Computed values

When the reaction B-O-H* + Ti(OMe)4 → B-O-Ti(OMe)3* + MeOH (next cycle's ligand exchange; following O-H* + BCl3 → O-BCl2* + HCl and then O-BCl2* + H2O → O-BCl(OH)* + HCl and then O-BCl(OH)* + H2O → O-B(OH)2* + HCl; the grafted B is bonded to one O of the surface) on α-cristobalite SiO2(101) at a hydroxyl coverage of 4.9 nm⁻² (one OH per silanol Si) (1.63 nm² cell) is calculated with transition-state theory on r2SCAN+rVV10 (remark: this method missed its lab check on barriers; the products lie above the transition state), the base-10 logarithm of the forward reaction rate constant (s⁻¹) from the adsorbed complex at 100 °C is 8.0, the base-10 logarithm of the forward reaction rate constant (s⁻¹) from the adsorbed complex at 200 °C is 8.9, the base-10 logarithm of the forward reaction rate constant (s⁻¹) from the adsorbed complex at 300 °C is 9.5 and the base-10 logarithm of the forward reaction rate constant (s⁻¹) from the adsorbed complex at 400 °C is 10.0.